formula & space group & case & functional & result \\
\hline
K2AuSb & Cmcm & neutral Sb vacancy, 32-atom cell, from the pure elements & PET-OMat-S (machine-learned potential) & energy of formation 2.16 eV \\
Cr3 S8 Ta1 & No. 166 & neutral interstitial chromium ($\mathrm{Cr_{i}}$), 24-atom cell & r²SCAN & electronic DOS in a window of about ±0.4 eV centered on the Fermi energy 0.261 states/eV per atom; spin polarization ratio near the Fermi energy 78.56 %; total spin moment per cell 20.01 Bohr magnetons; largest local spin magnetic moment μ$_{spin}$ 2.885 Bohr magnetons \\